DFT results

According to DFT (PBEsol), ScBi2FeO6 (No. 146) ((0001) plane strained biaxially by +2%, remaining dimensions unchanged) (remark: not the ground state) has a mean nearest-neighbour distance of 2.062 Å, a distance from iron to the closest atom in its first coordination shell of 1.965 Å and a maximum first-shell bond length around iron of 2.190 Å.